DFT results

ordered CsKSn0.5Ge0.5F6 (C2, No. 5) was studied in SevenNet-l3i5 (machine-learned potential), where its enthalpy of formation equals -2.79 eV/atom. Within DFT-r2SCAN, a Co substitutional on vanadium in VO2(R) (doped with 25% cobalt) is found to have an electronic density of states near the Fermi level (within about 0.4 eV) of 0.354 states/eV per atom, a degree of spin polarisation around E_F of 84.64 %, a net spin magnetisation per cell of 1.993 μ_B and a largest on-site spin moment of 0.775 μ_B.